Calculated properties

At the Stillinger-Weber (force field) level, CdZn3Se2Te2 [Cm] (+1.2% biaxial strain in the (001) plane) (remark: without LO-TO splitting) shows a highest Γ-point phonon frequency of 301 cm^-1. According to DFT-r2SCAN, cubic AgNi<sub>4</sub>La [F-43m, No. 216] (remark: without LO-TO splitting) has a highest Γ-point phonon frequency of 262 cm^-1. At the PET-OMAD-S (machine-learned potential) level, orthorhombic ZnGaAg<sub>2</sub>Sr [Imm2, No. 44] (remark: doubtful: it relaxed to a cell whose proportions differ from the given one's by over 8%; without LO-TO splitting) shows a highest Γ-point phonon frequency of 192 cm^-1. At the DFT-r2SCAN level, tetragonal InPt<sub>2</sub>Mg<sub>3</sub> [P4/mmm, No. 123] (remark: without LO-TO splitting) shows a highest Γ-point phonon frequency of 321 cm^-1. At the PET-OMat-S (machine-learned potential) level, rhombohedral ZrGe<sub>4</sub>SiN<sub>8</sub> [R3m, No. 160] (remark: without LO-TO splitting) shows a highest Γ-point phonon frequency of 854 cm^-1. According to PET-OMAD-S (machine-learned potential), monoclinic Al<sub>5</sub>Ni [C2/m, No. 12] (remark: without LO-TO splitting) has a highest Γ-point phonon frequency of 391 cm^-1. At the DFT-r2SCAN level, CdZn2S2Se [C222] (+1.5% biaxial strain in the (001) plane) (remark: without LO-TO splitting) shows a highest Γ-point phonon frequency of 310 cm^-1. According to SevenNet-l3i5 (machine-learned potential), orthorhombic Pd<sub>2</sub>Ta [Immm, No. 71] ((100) biaxial strain, ε = -2.25%) (remark: without LO-TO splitting) has a highest Γ-point phonon frequency of 217 cm^-1. At the DFT-PBEsol level, monoclinic NbBi<sub>2</sub>KO<sub>6</sub> [C2/m, No. 12] (remark: without LO-TO splitting) shows a highest Γ-point phonon frequency of 805 cm^-1. At the DFT-r2SCAN level, monoclinic Ge<sub>4</sub>O<sub>2</sub>SBr<sub>2</sub> [C2/m, No. 12] (remark: without LO-TO splitting) shows a highest Γ-point phonon frequency of 554 cm^-1. According to DFT-r2SCAN, V3Mo5 [P4/mmm] (at 8 GPa) (remark: without LO-TO splitting) has a highest Γ-point phonon frequency of 324 cm^-1. At the DFT-PBEsol level, trigonal ordered Ba<sub>0.5</sub>Sr<sub>0.5</sub>CuGa [P-3m1, No. 164] (remark: without LO-TO splitting) shows a highest Γ-point phonon frequency of 185 cm^-1. At the DFT-HSE06 level, cubic InSr<sub>3</sub>O [Pm-3m, No. 221] ((001) biaxial strain, ε = -2%) (remark: without LO-TO splitting) shows a highest Γ-point phonon frequency of 245 cm^-1. According to DFT-PBEsol, tetragonal Cu<sub>2</sub>Mg<sub>2</sub>Ba [I4/mmm, No. 139] (-0.75% [001] uniaxial strain) (remark: without LO-TO splitting) has a highest Γ-point phonon frequency of 247 cm^-1. At the DFT-PBEsol level, Al2Se3 [Imm2] (remark: without LO-TO splitting) shows a highest Γ-point phonon frequency of 409 cm^-1. At the DFT-r2SCAN level, monoclinic Cd<sub>2</sub>PCl<sub>2</sub> [C2/m, No. 12] (remark: without LO-TO splitting) shows a highest Γ-point phonon frequency of 465 cm^-1. According to DFT-r2SCAN, trigonal Co<sub>2</sub>SrP<sub>2</sub> [P3<sub>2</sub>21, No. 154] (remark: without LO-TO splitting) has a highest Γ-point phonon frequency of 440 cm^-1. At the DFT-r2SCAN level, NiPtCu8 [P4/m] (-0.8% biaxial strain in the (001) plane) (remark: without LO-TO splitting) shows a highest Γ-point phonon frequency of 250 cm^-1. At the DFT-PBEsol level, monoclinic CoFe<sub>2</sub>Ir<sub>6</sub>Zr<sub>3</sub> [C2/m, No. 12] (remark: without LO-TO splitting) shows a highest Γ-point phonon frequency of 247 cm^-1. At the DFT-PBEsol level, Ta2WV2C5 [P3m1] (remark: without LO-TO splitting) shows a highest Γ-point phonon frequency of 721 cm^-1. At the DFT (LDA) level, trigonal KCsPH [P3m1, No. 156] (remark: doubtful: it relaxed to a cell whose proportions differ from the given one's by over 8%; without LO-TO splitting) shows a highest Γ-point phonon frequency of 2049 cm^-1. According to DFT-PBEsol, tetragonal AgZr<sub>2</sub>Y<sub>2</sub> [I4/mmm, No. 139] (remark: without LO-TO splitting) has a highest Γ-point phonon frequency of 175 cm^-1. According to DFT-r2SCAN, cubic AlRb<sub>3</sub>H<sub>6</sub> [Fm-3m, No. 225] (remark: without LO-TO splitting) has a highest Γ-point phonon frequency of 1585 cm^-1. According to DFT-HSE06, tetragonal CuRh<sub>2</sub>Hf [P4/mmm, No. 123] (remark: without LO-TO splitting) has a highest Γ-point phonon frequency of 217 cm^-1.